Computed values

Within PBEsol on rescaled r2SCAN geometries, one F atom captured by the C monovacancy in HfC (Fm-3m, no. 225) (remark: not checked against measurements) is found to have a log10 of the vacancies per host atom needed to trap half of the F (100 °C) of -60.4, a log10 of the vacancies per host atom needed to trap half of the F (400 °C) of -33.1 and a log10 of the vacancies per host atom needed to trap half of the F (800 °C) of -20.4.